According to PBE0-D3(BJ)//ωB97X-D3(BJ), the gas-phase dissociation Mo(tBu)F5 → MoF5 + tBu (remark: not checked against measurements) has a BDE at 0 K of 0.85 eV.
At the ωB97M-V//ωB97X-D3(BJ) level, the gas-phase dissociation triaz → (CH3)2CHNNN + iPr (parent molecule: the neutral radical of the 1,3-diisopropyltriazenido ligand) (remark: not checked against measurements) shows a BDE at 0 K of 0.69 eV.
At the ωB97M-V//ωB97X-D3(BJ) level, the gas-phase dissociation AlMe(OAc) → AlMe + OAc (remark: not checked against measurements) shows a BDE at 0 K of 4.10 eV.
At the CCSD(T)//ωB97X-D3(BJ) level, the gas-phase dissociation Sb(OMe) → Sb + OCH3 (remark: not checked against measurements) shows a BDE at 0 K of 2.45 eV.